First-principles data

formula; system; theory; remark; segregation energy relative to an interstitial site in bulk Ru (negative = favorable segregation) [eV]
C at the coincidence interface of Ru(0001) with O-terminated α-quartz SiO2(0001); most stable interstitial site, one solute atom per 0.82 nm², matched at 13:4 surface cells, rotated by 13.9°, SiO2 strained by -0.9% and -0.9%; r2SCAN; "not checked against measurements; an idealized interface, with no sites tried inside the SiO2"; -1.44